Simulation summary

bare RuAl(110), ordered monolayer of the carboxylic acid C7H6O2 (R-COOH → RCOO* + ½ H2, R = phenyl), 3.19 molecules per nm², 2 per cell; BEEF-vdW on rev-vdW-DF2 geometries (remark: not checked against measurements; r2SCAN+rVV10's magnetism here may be an artefact; a carboxylate has bent over, and binds through its carbon too; a ring has leant over, and binds through its carbons); monolayer formation energy per molecule from the uncoated substrate and the vapor (negative values favorable): -1.00 eV